First-principles data

TiBr4 + SiCl2 → Ti(SiBrCl2)Br3 (insertion, gas phase)
functional: ωB97X-D3(BJ)
partial charge on the product's titanium atom (Hirshfeld scheme): 0.26 e
partial charge on the product's silicon atom (Hirshfeld scheme): 0.18 e

TiCl4 + SiH2 → Ti(SiH2Cl)Cl3 (insertion, gas phase)
functional: ωB97X-D3(BJ)
partial charge on the product's titanium atom (Hirshfeld scheme): 0.35 e
partial charge on the product's silicon atom (Hirshfeld scheme): 0.21 e

gas-phase insertion Ti(N(CH3)2)2Cl2 + SiH2 → Ti(N(CH3)2)2(SiH2Cl)Cl
functional: ωB97X-D3(BJ)
partial charge on the product's titanium atom (Hirshfeld scheme): 0.38 e
partial charge on the product's silicon atom (Hirshfeld scheme): 0.15 e

gas-phase insertion TiCpCl3 + SiH2 → Ti(SiH2Cl)CpCl2
functional: ωB97X-D3(BJ)
partial charge on the product's titanium atom (Hirshfeld scheme): 0.27 e
partial charge on the product's silicon atom (Hirshfeld scheme): 0.18 e